At the PBE level, Swarts reagent (SbF₃) (R3̄, No. 148) shows a theoretical density of 3.38 g/cm^3, an energy above the convex hull of competing phases of 27 meV per atom and an atomisation energy per atom of 3.84 eV atom⁻¹. When SbF3 (Ama2) is measured, the cohesive energy is 3.66 eV per atom (heats of formation). When SbF3 (orthorhombic, Ama2) is measured, the density is 4.379 g/cm³ (294 K).

According to r2SCAN+rVV10, Pb₂AlCl₇ (Pmn2₁, No. 31) has a theoretical density of 4.02 g/cm^3 and an atomisation energy per atom of 3.51 eV atom⁻¹.

At the r2SCAN+U level, monocalcium ferrite (CaFe₂O₄) (Cmcm, No. 63) shows a theoretical density of 4.77 g/cm^3. Measurements on CaFe2O4 (Pnma) find a density of 4.68 g/cm³.

According to r2SCAN, ZrFeSiH (P4/mmm, No. 123) has a theoretical density of 5.95 g/cm^3, an atomisation energy per atom of 4.92 eV atom⁻¹ and a density of states at the Fermi level of 0.255 per eV per atom.

According to PBE, W₃Al (Pm3̄n, No. 223) has a theoretical density of 15.38 g/cm^3, an energy above the convex hull of competing phases of -12 meV per atom, an atomisation energy per atom of 7.22 eV atom⁻¹ and a density of states at the Fermi level of 0.42 per eV per atom.

At the r2SCAN+U level, chromous oxide (CrO) (Pm3̄m, No. 221) shows a theoretical density of 5.37 g/cm^3, an energy above the convex hull of competing phases of 368 meV per atom and a density of states at the Fermi level of 0.17 per eV per atom.

According to PBE, Y₂PtTe₃ (P3m1, No. 156) has a theoretical density of 6.16 g/cm^3, an energy above the convex hull of competing phases of 36 meV per atom and an atomisation energy per atom of 4.75 eV atom⁻¹.

According to r2SCAN, zircon-type neodymium orthovanadate has a theoretical density of 4.94 g/cm^3 and an energy above the convex hull of competing phases of -252 meV per atom.